DFT results

Compound, Case, Method, Remark, Segregation energy from the film's middle (negative if favorable) [eV per Sn]
unsupported 6-cation-layer (001) slab cleaved from ferroelectric o-ZrO2 (Pca21), "polar axis c, 1×2 cell, with 2 × (OH⁻ added on the positive face and H⁺ added on the negative face), doped with 1 Sn for Zr per 53 Å² cell, dopants in the outermost cation layer at the polarization's negative face", LDA on r²SCAN+rVV10 geometries, the same calculation in r2SCAN+rVV10 missed its lab check, -0.246